DFT results

## AgCd2AlS4 (I-42m)
DFT-r2SCAN results
Pugh ratio (K/G): 3.41
longitudinal sound velocity: 4.53 km s⁻¹
shear wave velocity: 2.08 km s⁻¹
v$_{m}$: 2.35 km s⁻¹
T$_{D}$: 245 K
minimal lattice thermal conductivity (k$_{min}$): 0.59 W m-1 K-1

## VUC$_{2}$ (#62)
DFT-r2SCAN results
remark: metallic, and in good metals electrons carry most of the heat
Pugh ratio (K/G): 1.77
longitudinal sound velocity: 6.30 km s⁻¹
shear wave velocity: 3.58 km s⁻¹
v$_{m}$: 3.98 km s⁻¹
T$_{D}$: 519 K
minimal lattice thermal conductivity (k$_{min}$): 1.4 W m-1 K-1

## AlVSc (#74)
DFT-r2SCAN results
remark: metallic, and in good metals electrons carry most of the heat
Pugh ratio (K/G): 1.65
longitudinal sound velocity: 6.66 km s⁻¹
shear wave velocity: 3.85 km s⁻¹
v$_{m}$: 4.28 km s⁻¹
T$_{D}$: 484 K
minimal lattice thermal conductivity (k$_{min}$): 1.2 W m-1 K-1

## Sn$_{4}$Cu$_{2}$Y$_{3}$ (#12)
DFT-r2SCAN results
remark: metallic, and in good metals electrons carry most of the heat
Pugh ratio (K/G): 2.02
longitudinal sound velocity: 4.32 km s⁻¹
shear wave velocity: 2.36 km s⁻¹
v$_{m}$: 2.63 km s⁻¹
T$_{D}$: 275 K
minimal lattice thermal conductivity (k$_{min}$): 0.62 W m-1 K-1

## Hf$_{2}$Y$_{2}$O$_{5}$S$_{2}$ (#139)
DFT-r2SCAN results
Pugh ratio (K/G): 2.43
longitudinal sound velocity: 5.94 km s⁻¹
shear wave velocity: 3.06 km s⁻¹
v$_{m}$: 3.43 km s⁻¹
T$_{D}$: 401 K
minimal lattice thermal conductivity (k$_{min}$): 1.0 W m-1 K-1

## C$_{16}$H$_{12}$NiO$_{12}$ (#2)
r²SCAN+rVV10 results
Pugh ratio (K/G): 2.11
longitudinal sound velocity: 4.97 km s⁻¹
shear wave velocity: 2.68 km s⁻¹
v$_{m}$: 2.99 km s⁻¹
T$_{D}$: 430 K
minimal lattice thermal conductivity (k$_{min}$): 1.3 W m-1 K-1

## NiCoY$_{2}$ (#38)
DFT-r2SCAN results
remark: metallic, and in good metals electrons carry most of the heat
Pugh ratio (K/G): 2.46
longitudinal sound velocity: 4.19 km s⁻¹
shear wave velocity: 2.15 km s⁻¹
v$_{m}$: 2.41 km s⁻¹
T$_{D}$: 262 K
minimal lattice thermal conductivity (k$_{min}$): 0.63 W m-1 K-1

## Hg$_{2}$Er (#191)
DFT-r2SCAN results
remark: metallic, and in good metals electrons carry most of the heat
Pugh ratio (K/G): 2.29
longitudinal sound velocity: 3.00 km s⁻¹
shear wave velocity: 1.58 km s⁻¹
v$_{m}$: 1.76 km s⁻¹
T$_{D}$: 184 K
minimal lattice thermal conductivity (k$_{min}$): 0.42 W m-1 K-1

## AlIr$_{2}$TiY (#119)
DFT-r2SCAN results
remark: metallic, and in good metals electrons carry most of the heat
Pugh ratio (K/G): 5.72
longitudinal sound velocity: 4.38 km s⁻¹
shear wave velocity: 1.65 km s⁻¹
v$_{m}$: 1.87 km s⁻¹
T$_{D}$: 211 K
minimal lattice thermal conductivity (k$_{min}$): 0.61 W m-1 K-1

## MnCr$_{3}$Hf$_{2}$ (#12)
DFT-r2SCAN results
remark: metallic, and in good metals electrons carry most of the heat
Pugh ratio (K/G): 1.34
longitudinal sound velocity: 4.49 km s⁻¹
shear wave velocity: 2.74 km s⁻¹
v$_{m}$: 3.03 km s⁻¹
T$_{D}$: 358 K
minimal lattice thermal conductivity (k$_{min}$): 0.88 W m-1 K-1

## kermesite (Sb$_{2}$OS$_{2}$)
r²SCAN+rVV10 results
Pugh ratio (K/G): 1.27
longitudinal sound velocity: 3.28 km s⁻¹
shear wave velocity: 2.03 km s⁻¹
v$_{m}$: 2.24 km s⁻¹
T$_{D}$: 237 K
minimal lattice thermal conductivity (k$_{min}$): 0.52 W m-1 K-1

## Ba<sub>2</sub>Zn(BO<sub>3</sub>)<sub>2</sub> (C2/m)
DFT-r2SCAN results
Pugh ratio (K/G): 2.63
longitudinal sound velocity: 4.82 km s⁻¹
shear wave velocity: 2.42 km s⁻¹
v$_{m}$: 2.71 km s⁻¹
T$_{D}$: 347 K
minimal lattice thermal conductivity (k$_{min}$): 0.99 W m-1 K-1